We ran PBEsol on HSE06 geometries on a pair made of zirconium-site aluminum and oxygen-site nitrogen in baddeleyite (zirconium dioxide) (charge +1, spin 1/2, on the O site with 3 Zr at a mean 2.09 Å, about C1 symmetry, nucleus: Zr with 7 O at 2.01 to 2.36 Å, 3.28 Å from the atom with the most spin) (remark: this charge is never the stable one; the isotropic part is numerically unsure by about 3 MHz; the isotropic part lacks core polarization) and found that its isotropic ⁹¹Zr hyperfine coupling a is -9.57 MHz.

When a pair made of hafnium-site magnesium and hafnium-site yttrium in HZO (Pc) (polar orthorhombic phase, Hf and Zr in alternate (001) planes, charge 0, spin 1/2, about C1 symmetry, nucleus: Zr with 7 O at 2.05 to 2.27 Å, 2.09 Å from the atom with the most spin) is calculated with PBEsol on HSE06 geometries (remark: a lower, rearranged state exists; the isotropic part is numerically unsure by about 3 MHz; the isotropic part lacks core polarization), the isotropic ⁹¹Zr hyperfine coupling a is 10.8 MHz.

We ran PBEsol on HSE06 geometries on Ti on Hf's site next to Zr on Hf's site in HfO2 (Pca21) (charge -1, spin 1/2, about C1 symmetry, nucleus: Zr with 7 O at 2.04 to 2.30 Å, part of the defect, 3.73 Å from the atom with the most spin) (remark: hardly checked against measurements for such a metal; the isotropic part is numerically unsure by about 3 MHz; the electron may be partly the host's own; the isotropic part lacks core polarization) and found that its isotropic ⁹¹Zr hyperfine coupling a is 4.65 MHz.